Cs2InGaH4 (#11)
functional: r2SCAN meta-GGA
formation enthalpy: -0.28 eV per atom

Ta5NiAl2 (I4/mcm)
functional: r2SCAN meta-GGA
formation enthalpy: -0.23 eV per atom

LiMn2Rh5Sb2 (#160)
functional: r2SCAN meta-GGA
formation enthalpy: -0.51 eV per atom

RbMnFeS3 (#40)
functional: r2SCAN meta-GGA
formation enthalpy: -1.00 eV per atom

TiBeSi (#194)
functional: r2SCAN meta-GGA
formation enthalpy: -0.55 eV per atom

PtVCl6 (#148)
functional: r2SCAN+U
formation enthalpy: -0.93 eV per atom

TcMnGa2 (#225)
functional: r2SCAN meta-GGA
formation enthalpy: -0.18 eV per atom

L10 MnGa (#123)
functional: r2SCAN meta-GGA
formation enthalpy: -0.24 eV per atom

BaLa2FeO5 (#140)
functional: GGA-PBE
formation enthalpy: -2.67 eV per atom

CsOH·4H2O (#8)
functional: r2SCAN+rVV10
formation enthalpy: -1.16 eV per atom

Bi2I3Cl3 (#43)
functional: r2SCAN+rVV10
formation enthalpy: -0.84 eV per atom

ilmenite-type MgTiO3
functional: r2SCAN meta-GGA
formation enthalpy: -3.24 eV per atom
observed: formation enthalpy -1571.8 kJ/mol (298 K)

Y6NiGa2 (#71)
functional: r2SCAN meta-GGA
formation enthalpy: -0.43 eV per atom

CaGa2Se4 (#66)
functional: r2SCAN+rVV10
formation enthalpy: -1.16 eV per atom

spinel CdAl2S4
functional: GGA-PBE
formation enthalpy: -0.97 eV per atom

matlockite-type SrIF
functional: PBE0
formation enthalpy: -3.04 eV per atom